1. underdense amorphous InGaZnO4 of density 5.24 g/cm³, O atom (bonded to 2 In and 1 Ga; 2.40 Å from the defect) at interstitial H (charge -1; as H on metal; nearest metals Ga at 1.6 Å, Ga at 2.5 Å, In at 2.7 Å, Ga at 3.2 Å and Ga at 3.8 Å): LAK on r2SCAN geometries (remark: such values missed their lab check; a learned potential made the glass; usually not the lowest form at this charge) ¹⁷O quadrupole coupling C_Q (eQV_zz/h) 4.29 MHz